Q: What does r2SCAN0 give for Al3P2As (space group C222, no. 21)?
A: The computed E_gap is 2.87 eV.

Q: What does DD-PBE0 give for Te2SbAsI2 (space group Pm, no. 6)?
A: The computed E_gap is 1.13 eV.

Q: What does HSE06 give for MgCd2O3 (space group P-3m1, no. 164) (-1.5% (0001) biaxial strain)?
A: The computed E_gap is 2.09 eV.

Task: estimate the DD-RSH-CAM result for Mg2Ge3O8 (space group C2/m, no. 12).
Answer: computed E_gap 7.37 eV

Task: estimate the HSE06 result for B4PN3 (space group Imm2, no. 44).
Answer: computed E_gap 2.29 eV

Q: What does HSE06 give for Ni3ZnC (space group Pm-3m) (-0.8% biaxial strain in the (001) plane)?
A: The computed E_gap is 0.00 eV.

Task: estimate the revTPSS result for rock-salt GaTe (space group Fm-3m) (-2% uniaxial strain along [111]).
Answer: computed E_gap 0.00 eV
Measurements on unstrained GaTe (layered, C2/m) find a band gap of 1.8 eV (0 K).

Task: estimate the DSH result for CsRbS (space group R-3m).
Answer: computed E_gap 4.28 eV

Q: What does PBEsol+SOC give for NaAlS2 (space group I-42d, no. 122) (using the AgAlS2 cell parameters)?
A: The computed E_gap is 3.76 eV.

Q: What does PBE0@PBE give for half-Heusler LiMgBi?
A: The computed E_gap is 1.76 eV.
When it is measured, the band gap is 0.4 eV (antifluorite type).

Task: estimate the evGW0@r2SCAN result for Ba2SrPbSe4 (space group P2/m, no. 10) (+1.5% (001) biaxial strain).
Answer: computed E_gap 3.16 eV

Task: estimate the r2SCAN result for LiAl2TaO6 (space group Pnnm, no. 58).
Answer: computed E_gap 4.20 eV

Q: What does HSE06 give for InAl3Ga3P4Sb3 (space group Cm, no. 8)?
A: The computed E_gap is 0.94 eV.

Q: What does DD-RSH-CAM+SOC give for Y2C3N6 (space group C2/m, no. 12)?
A: The computed E_gap is 4.57 eV.

Task: estimate the PBEsol result for LaScAg2F8 (space group I4/mmm, no. 139).
Answer: computed E_gap 2.59 eV

Q: What does HSE06 give for TiNbC (space group I41md, no. 109)?
A: The computed E_gap is 0.00 eV.

Task: estimate the HSE06@PBE result for CaZn2P2 (space group P-3m1).
Answer: computed E_gap 1.58 eV

Task: estimate the r2SCAN result for CuAuSb4 (space group Fdd2, no. 43).
Answer: computed E_gap 0.00 eV

Q: What does HSE06 give for BaCu4P2 (space group Cmmm, no. 65)?
A: The computed E_gap is 0.00 eV.

Task: estimate the PBEsol result for Re3FeB4 (space group Pm, no. 6).
Answer: computed E_gap 0.00 eV

Q: What does r2SCAN give for La3NOS2 (space group C2/m, no. 12) (applied [100]–[010] shear of +2.25%)?
A: The computed E_gap is 2.28 eV.

Q: What does HSE06 give for Cs2SiClBr5 (space group I4mm)?
A: The computed E_gap is 3.19 eV.

Task: estimate the PBEsol result for Zr2PdN (space group R3m, no. 160).
Answer: computed E_gap 0.00 eV

Q: What does WC give for ZrScInAl (space group I4/mmm, no. 139)?
A: The computed E_gap is 0.00 eV.

Task: estimate the HSE06 result for wurtzite CdS (space group P63mc, no. 186) (uniaxial strain ε = +2% along [11-20]).
Answer: computed E_gap 1.95 eV
As measured, unstrained CdS (wurtzite, P63mc) has a band gap of 2.42 eV (at Γ).

Q: What does HSE06 give for Ca2SSe (space group R-3m) (-1.5% uniaxial strain along [0001])?
A: The computed E_gap is 3.14 eV.

Q: What does PBEsol give for LaTaO4 (space group Cmc21) (-3% biaxial strain in the (100) plane)?
A: The computed E_gap is 2.99 eV.

Task: estimate the vdW-DF3-opt2 result for CaLaAlGaSi2 (space group C2/m, no. 12).
Answer: computed E_gap 0.00 eV

Q: What does revM06 give for CaMg3Te4 (space group Pm-3m, no. 221)?
A: The computed E_gap is 2.33 eV.

Q: What does revTPSS give for BaPd2Sb (space group R-3m, no. 166)?
A: The computed E_gap is 0.00 eV.

Task: estimate the HSE06 result for InAlN2 (space group P3m1) (+1.5% uniaxial strain along [0001], other dimensions held).
Answer: computed E_gap 1.62 eV
In the lab, Al0.5In0.5N (alloy, wurtzite, P63mc) shows an optical gap of 2.56 eV (film, sputtered on sapphire, degenerate n-type 10^20-10^21 cm-3, Burstein-Moss shifted).

Task: estimate the HSE06 result for Mg2SnZn2Te5 (space group Imm2, no. 44) (using the Cd2SnZn2Te5 cell parameters).
Answer: computed E_gap 1.55 eV